Relaxed structures from a DFT study of Ni on In's site at the In core of the Lomer edge dislocation in InP (F-43m)

They can include metastable forms and reference structures, such as a clean host or a free molecule. Learned potentials proposed many of the starting structures, and made any amorphous part.

The defect in the dipole's cell (In279NiP280, charge -1, net moment 2 μB), relaxed in r2SCAN:
560
Lattice="20.6708 -20.9767 -2.0937 20.6722 20.9767 2.0832 0 0 16.707" pbc="T T T"
In 20.733 -18.844 -0.068
P 18.761 -17.263 -0.029
P 22.857 -17.278 -0.011
In 21.262 -12.788 -0.008
In 25.394 -12.817 -0.01
In 17.212 -12.662 -0.007
In 13.132 -12.451 -0.005
P 27.553 -11.355 -0.008
P 23.346 -11.271 -0.008
P 19.284 -11.211 -0.007
P 11.023 -11.097 -0.004
P 15.237 -11.108 -0.006
In 8.947 -6.916 -0.001
In 13.094 -6.922 -0.006
In 17.186 -6.836 -0.008
In 21.199 -6.747 -0.007
In 25.357 -6.742 -0.008
In 29.585 -6.654 -0.008
In 33.811 -6.65 -0.009
P 11.024 -5.542 -0.003
P 6.931 -5.436 0.005
P 15.11 -5.436 -0.011
P 19.125 -5.232 -0.008
P 23.236 -5.23 -0.007
P 27.414 -5.178 -0.008
P 35.972 -5.175 -0.009
P 31.694 -5.062 -0.008
In 9.626 -1.225 -0.002
In 12.37 -1.219 -0.004
Ni 1.589 -0.76 0.003
In 5.63 -0.812 0.001
In 16.312 -0.847 -0.008
In 20.473 -0.768 -0.007
In 24.685 -0.736 -0.007
In 38.791 -0.725 -0.01
In 28.97 -0.646 -0.008
In 34.449 -0.647 -0.01
In 4.194 2.135 2.02
P 20.221 -20.221 2.069
In 19.016 -15.785 2.061
In 23.123 -15.808 2.071
P 21.111 -14.267 2.078
P 25.277 -14.323 2.079
P 17.133 -14.108 2.074
In 19.295 -9.764 2.081
In 23.362 -9.77 2.08
In 27.548 -9.805 2.08
In 11.021 -9.692 2.085
In 15.22 -9.703 2.082
P 8.921 -8.324 2.088
P 13.125 -8.33 2.083
P 17.272 -8.259 2.08
P 25.45 -8.263 2.081
P 21.313 -8.226 2.081
P 29.62 -8.21 2.08
In 11.019 -4.131 2.085
In 7.047 -4.009 2.089
In 14.973 -4.015 2.076
In 18.893 -3.767 2.081
In 23.014 -3.743 2.081
In 27.263 -3.664 2.08
In 36.143 -3.658 2.078
In 31.703 -3.508 2.079
P 9.068 -2.586 2.087
P 12.965 -2.575 2.082
P 5.244 -2.28 2.085
P 16.785 -2.281 2.08
P 20.879 -2.224 2.082
P 25.045 -2.209 2.082
P 38.348 -2.211 2.066
P 29.365 -2.116 2.08
P 34.029 -2.117 2.077
In 8.486 2 2.079
In 13.535 2.008 2.081
In 17.831 2.18 2.082
In 22.012 2.213 2.082
In 37.293 2.237 2.071
In 26.104 2.252 2.082
In 29.92 2.761 2.079
In 33.474 2.754 2.078
P 11.022 3.203 2.084
P 6.446 3.6 2.079
P 15.585 3.609 2.084
P 19.855 3.716 2.083
P 23.986 3.768 2.083
P 27.811 4.073 2.081
P 35.585 4.061 2.077
P 31.698 4.472 2.079
In 8.945 8.002 2.085
In 13.102 8.009 2.085
In 17.32 8.175 2.084
In 21.452 8.207 2.083
In 25.505 8.336 2.082
In 29.581 8.534 2.081
P 11.021 9.604 2.086
P 15.162 9.629 2.085
P 19.367 9.717 2.084
P 23.43 9.779 2.083
P 27.481 9.884 2.083
In 25.517 14.156 2.085
In 17.37 14.252 2.085
In 21.505 14.252 2.084
P 19.474 15.765 2.084
P 23.583 15.752 2.083
P 21.814 18.884 3.94
In 1.546 -0.801 4.066
P 3.728 0.734 4.15
In 23.754 17.287 4.129
In 20.702 -18.79 4.159
P 22.851 -17.271 4.167
P 18.731 -17.227 4.166
In 21.26 -12.792 4.166
In 25.393 -12.818 4.167
In 17.214 -12.669 4.163
In 13.132 -12.452 4.171
P 27.551 -11.357 4.168
P 23.344 -11.273 4.168
P 19.283 -11.214 4.168
P 11.023 -11.098 4.174
P 15.24 -11.113 4.168
In 8.943 -6.914 4.175
In 13.093 -6.923 4.172
In 17.185 -6.837 4.168
In 21.198 -6.748 4.17
In 25.356 -6.742 4.169
In 29.584 -6.654 4.168
In 33.809 -6.652 4.167
P 11.022 -5.542 4.174
P 6.927 -5.429 4.179
P 15.109 -5.436 4.164
P 19.124 -5.232 4.169
P 23.235 -5.23 4.17
P 27.414 -5.179 4.169
P 35.971 -5.175 4.165
P 31.694 -5.062 4.167
In 9.64 -1.229 4.173
In 12.38 -1.223 4.172
In 5.698 -0.844 4.168
In 16.314 -0.848 4.168
In 20.473 -0.768 4.17
In 24.684 -0.736 4.17
In 38.703 -0.747 4.154
In 28.968 -0.647 4.168
In 34.424 -0.65 4.165
P 7.924 0.611 4.173
P 14.105 0.615 4.169
P 18.288 0.734 4.171
P 22.482 0.767 4.171
P 26.698 0.828 4.17
P 36.686 0.821 4.163
P 30.575 1.379 4.169
P 32.809 1.374 4.167
In 11.021 4.797 4.172
In 6.646 5.086 4.166
In 15.39 5.102 4.173
In 19.591 5.193 4.171
In 23.712 5.236 4.171
In 27.696 5.51 4.169
In 35.694 5.497 4.164
In 31.694 5.827 4.168
P 8.916 6.434 4.173
P 13.123 6.441 4.173
P 17.434 6.664 4.173
P 21.604 6.728 4.172
P 25.597 6.899 4.171
P 29.589 7.139 4.17
P 33.803 7.131 4.166
In 11.024 11.166 4.174
In 15.171 11.182 4.173
In 19.352 11.223 4.173
In 23.414 11.231 4.171
In 27.491 11.291 4.173
P 17.264 12.724 4.172
P 25.439 12.73 4.173
P 13.093 12.769 4.173
P 21.398 12.763 4.172
In 19.76 17.288 4.151
In 4.194 2.158 6.247
In 25.502 14.179 6.245
P 19.481 15.775 6.238
P 23.567 15.792 6.227
P 20.222 -20.219 6.259
In 19.003 -15.763 6.258
In 23.119 -15.804 6.259
P 21.108 -14.263 6.258
P 25.274 -14.323 6.257
P 17.12 -14.094 6.259
In 19.294 -9.767 6.258
In 23.361 -9.772 6.257
In 27.547 -9.806 6.257
In 11.019 -9.691 6.261
In 15.222 -9.709 6.259
P 8.919 -8.322 6.264
P 13.127 -8.334 6.259
P 17.272 -8.261 6.256
P 25.449 -8.264 6.257
P 21.311 -8.228 6.258
P 29.62 -8.211 6.256
In 11.02 -4.131 6.261
In 7.054 -4.012 6.268
In 14.976 -4.017 6.253
In 18.894 -3.768 6.257
In 23.014 -3.743 6.258
In 27.262 -3.664 6.257
In 36.129 -3.664 6.254
In 31.698 -3.511 6.256
P 9.07 -2.583 6.264
P 12.968 -2.577 6.259
P 5.246 -2.278 6.264
P 16.787 -2.281 6.256
P 20.879 -2.224 6.258
P 25.045 -2.209 6.258
P 38.337 -2.21 6.252
P 29.363 -2.117 6.257
P 34.022 -2.118 6.255
In 8.489 1.998 6.261
In 13.536 2.006 6.258
In 17.831 2.18 6.26
In 22.011 2.214 6.259
In 37.283 2.24 6.251
In 26.102 2.252 6.259
In 29.915 2.762 6.257
In 33.467 2.757 6.255
P 11.02 3.203 6.261
P 6.446 3.601 6.259
P 15.584 3.609 6.262
P 19.854 3.717 6.26
P 23.984 3.768 6.26
P 27.807 4.075 6.258
P 35.577 4.065 6.255
P 31.692 4.474 6.258
In 8.942 7.999 6.261
In 13.101 8.008 6.262
In 17.32 8.175 6.261
In 21.452 8.207 6.26
In 25.505 8.336 6.259
In 29.581 8.534 6.259
P 11.019 9.601 6.262
P 15.161 9.629 6.262
P 19.367 9.717 6.261
P 23.43 9.78 6.26
P 27.481 9.884 6.261
In 17.37 14.255 6.254
In 21.509 14.255 6.255
In 25.393 -12.818 8.348
In 13.13 -12.45 8.35
P 27.551 -11.357 8.345
P 23.344 -11.273 8.346
P 19.283 -11.213 8.348
P 15.239 -11.112 8.35
In 13.094 -6.923 8.346
In 17.186 -6.837 8.344
In 21.199 -6.748 8.345
In 25.356 -6.742 8.345
In 29.583 -6.655 8.345
In 33.806 -6.653 8.344
P 15.11 -5.437 8.341
P 19.124 -5.233 8.345
P 23.235 -5.231 8.346
P 27.414 -5.179 8.345
P 35.969 -5.177 8.344
P 31.692 -5.063 8.345
In 12.385 -1.227 8.35
In 16.315 -0.848 8.345
In 20.473 -0.769 8.347
In 24.684 -0.736 8.347
In 34.421 -0.65 8.344
In 38.698 -0.745 8.343
In 28.967 -0.647 8.346
P 14.106 0.615 8.347
P 18.288 0.734 8.348
P 22.482 0.766 8.347
P 26.697 0.828 8.347
P 36.684 0.823 8.343
P 30.574 1.378 8.345
P 32.807 1.374 8.344
In 19.591 5.194 8.349
In 23.711 5.237 8.349
In 27.694 5.512 8.347
In 35.689 5.499 8.343
In 31.69 5.83 8.346
P 21.603 6.73 8.35
P 25.595 6.901 8.349
P 29.585 7.142 8.349
P 33.799 7.133 8.344
In 15.172 11.184 8.348
In 19.353 11.225 8.348
In 23.416 11.235 8.346
In 27.484 11.301 8.344
P 17.266 12.729 8.345
P 25.432 12.748 8.338
P 13.093 12.768 8.349
P 21.399 12.769 8.344
In 19.706 17.24 8.339
In 23.802 17.222 8.339
P 21.825 18.771 8.311
In 20.702 -18.79 8.358
P 22.851 -17.271 8.35
P 18.731 -17.227 8.35
In 21.26 -12.792 8.35
In 17.213 -12.668 8.354
P 11.021 -11.096 8.351
In 8.945 -6.913 8.353
P 11.023 -5.541 8.35
P 6.928 -5.43 8.359
In 9.645 -1.229 8.352
In 5.71 -0.852 8.355
In 1.557 -0.78 8.353
P 7.927 0.611 8.354
P 3.74 0.731 8.353
In 11.02 4.797 8.351
In 6.645 5.087 8.351
In 15.39 5.103 8.35
P 8.915 6.433 8.35
P 13.122 6.441 8.351
P 17.434 6.665 8.35
In 11.023 11.165 8.35
P 20.221 -20.22 10.447
In 23.123 -15.809 10.447
P 21.111 -14.267 10.439
P 25.276 -14.323 10.436
P 17.132 -14.108 10.443
In 19.294 -9.764 10.435
In 23.362 -9.77 10.434
In 27.548 -9.806 10.434
In 11.018 -9.69 10.439
In 15.219 -9.702 10.435
P 8.918 -8.321 10.442
P 13.124 -8.329 10.436
P 17.271 -8.259 10.434
P 25.45 -8.263 10.434
P 21.312 -8.226 10.434
P 29.62 -8.21 10.434
In 11.021 -4.132 10.439
In 14.976 -4.018 10.43
In 18.894 -3.768 10.434
In 23.014 -3.743 10.434
In 27.262 -3.665 10.434
In 36.129 -3.664 10.434
In 31.698 -3.511 10.434
P 9.07 -2.583 10.441
P 12.969 -2.577 10.439
P 5.246 -2.278 10.448
P 16.787 -2.282 10.434
P 20.879 -2.224 10.435
P 25.045 -2.21 10.435
P 38.337 -2.21 10.435
P 29.363 -2.117 10.434
P 34.022 -2.118 10.433
In 8.489 1.998 10.445
In 13.535 2.006 10.437
In 17.831 2.18 10.436
In 22.011 2.213 10.436
In 37.283 2.24 10.435
In 26.102 2.252 10.436
In 29.915 2.761 10.434
In 33.468 2.756 10.433
P 11.02 3.202 10.439
P 6.446 3.601 10.443
P 15.584 3.609 10.438
P 19.854 3.716 10.437
P 23.984 3.767 10.436
P 27.807 4.074 10.435
P 35.577 4.064 10.432
P 31.693 4.473 10.433
In 8.942 7.999 10.44
In 13.102 8.01 10.439
In 17.321 8.177 10.438
In 21.454 8.211 10.437
In 25.505 8.34 10.436
In 29.575 8.542 10.435
P 11.02 9.602 10.439
P 15.162 9.632 10.438
P 19.368 9.721 10.438
P 23.431 9.786 10.437
P 27.475 9.896 10.437
In 17.363 14.246 10.438
In 21.51 14.245 10.437
In 25.516 14.158 10.438
P 19.477 15.761 10.437
P 23.58 15.764 10.437
In 19.016 -15.784 10.455
In 7.054 -4.012 10.45
In 4.194 2.158 10.459
P 18.761 -17.263 12.545
P 22.857 -17.279 12.529
In 21.261 -12.788 12.525
In 25.394 -12.817 12.524
In 17.211 -12.661 12.524
In 13.132 -12.451 12.526
P 27.553 -11.355 12.522
P 23.345 -11.271 12.522
P 19.283 -11.211 12.523
P 11.023 -11.097 12.526
P 15.237 -11.108 12.523
In 8.942 -6.913 12.531
In 13.092 -6.921 12.525
In 17.185 -6.836 12.522
In 21.199 -6.747 12.523
In 25.357 -6.742 12.522
In 29.584 -6.654 12.522
In 33.809 -6.652 12.522
P 11.021 -5.541 12.528
P 6.927 -5.429 12.539
P 15.109 -5.435 12.52
P 19.124 -5.232 12.523
P 23.236 -5.23 12.523
P 27.414 -5.178 12.522
P 35.971 -5.175 12.524
P 31.694 -5.062 12.523
In 9.64 -1.229 12.531
In 12.381 -1.224 12.527
In 5.698 -0.844 12.543
In 16.314 -0.848 12.522
In 20.473 -0.769 12.524
In 24.684 -0.737 12.523
In 34.425 -0.65 12.523
In 38.703 -0.747 12.532
In 28.968 -0.647 12.523
P 7.924 0.611 12.535
P 14.105 0.615 12.524
P 18.288 0.734 12.524
P 22.482 0.766 12.524
P 26.698 0.828 12.524
P 36.685 0.821 12.522
P 30.575 1.378 12.522
P 32.809 1.373 12.521
In 11.021 4.797 12.529
In 6.646 5.086 12.536
In 15.39 5.103 12.526
In 19.592 5.194 12.524
In 23.712 5.237 12.524
In 27.695 5.511 12.523
In 35.693 5.498 12.522
In 31.692 5.829 12.521
P 8.916 6.434 12.528
P 13.124 6.442 12.527
P 17.435 6.665 12.526
P 21.604 6.73 12.524
P 25.596 6.9 12.523
P 29.587 7.141 12.521
P 33.802 7.131 12.521
In 11.024 11.166 12.527
In 15.173 11.184 12.528
In 19.353 11.225 12.528
In 23.416 11.235 12.528
In 27.483 11.302 12.53
P 17.266 12.73 12.531
P 25.432 12.748 12.539
P 13.093 12.769 12.527
P 21.399 12.769 12.53
In 19.706 17.24 12.536
In 23.802 17.222 12.536
In 20.733 -18.846 12.586
In 1.546 -0.801 12.64
P 3.728 0.734 12.556
P 21.826 18.772 12.562
P 20.438 -20.414 14.613
In 19.007 -15.766 14.611
In 23.12 -15.807 14.612
P 21.111 -14.261 14.612
P 25.278 -14.322 14.611
P 17.124 -14.097 14.612
In 19.295 -9.764 14.612
In 23.362 -9.77 14.611
In 27.549 -9.805 14.611
In 11.021 -9.692 14.615
In 15.221 -9.703 14.612
P 8.921 -8.324 14.618
P 13.125 -8.33 14.613
P 17.272 -8.259 14.611
P 25.45 -8.262 14.611
P 21.313 -8.226 14.611
P 29.621 -8.21 14.611
In 11.018 -4.13 14.617
In 7.047 -4.009 14.63
In 14.973 -4.015 14.608
In 18.893 -3.767 14.611
In 23.014 -3.743 14.612
In 27.263 -3.664 14.611
In 36.143 -3.658 14.611
In 31.703 -3.508 14.611
P 9.068 -2.585 14.618
P 12.965 -2.575 14.617
P 5.243 -2.28 14.626
P 16.785 -2.281 14.61
P 20.879 -2.224 14.612
P 25.045 -2.209 14.612
P 38.348 -2.211 14.62
P 29.365 -2.117 14.611
P 34.029 -2.118 14.612
In 8.486 2 14.627
In 13.535 2.008 14.613
In 17.831 2.18 14.613
In 22.012 2.213 14.612
In 37.294 2.237 14.614
In 26.104 2.252 14.612
In 29.92 2.761 14.612
In 33.473 2.755 14.61
P 11.022 3.203 14.617
P 6.445 3.599 14.623
P 15.585 3.609 14.615
P 19.855 3.716 14.613
P 23.986 3.768 14.612
P 27.811 4.073 14.612
P 35.584 4.061 14.609
P 31.698 4.472 14.609
In 8.945 8.002 14.616
In 13.102 8.009 14.615
In 17.32 8.175 14.614
In 21.453 8.207 14.613
In 25.505 8.336 14.613
In 29.581 8.534 14.61
P 11.021 9.604 14.615
P 15.162 9.629 14.615
P 19.368 9.717 14.614
P 23.431 9.78 14.613
P 27.481 9.884 14.612
In 25.502 14.179 14.632
In 17.372 14.257 14.623
In 21.509 14.256 14.62
P 19.482 15.777 14.638
P 23.566 15.792 14.648
In 4.192 2.132 14.687
P 7.902 0.608 16.707
P 14.102 0.614 16.7
P 3.583 0.665 16.708
P 18.287 0.733 16.701
P 22.483 0.766 16.701
P 26.699 0.828 16.7
P 36.726 0.805 16.696
P 30.582 1.376 16.699
P 32.818 1.37 16.697
In 11.023 4.799 16.704
In 6.654 5.092 16.704
In 15.391 5.103 16.703
In 19.592 5.193 16.701
In 23.712 5.236 16.701
In 27.696 5.51 16.7
In 35.692 5.498 16.696
In 31.693 5.827 16.698
P 8.922 6.439 16.704
P 13.125 6.442 16.704
P 17.435 6.665 16.703
P 21.604 6.728 16.701
P 25.596 6.899 16.701
P 29.588 7.139 16.699
P 33.802 7.131 16.697
In 11.024 11.166 16.704
In 15.171 11.183 16.703
In 19.353 11.223 16.703
In 23.414 11.231 16.703
In 27.491 11.291 16.7
P 17.264 12.725 16.704
P 25.439 12.73 16.704
P 13.094 12.769 16.704
P 21.398 12.764 16.703
In 19.76 17.29 16.726
In 23.752 17.289 16.746
P 21.814 18.888 16.935
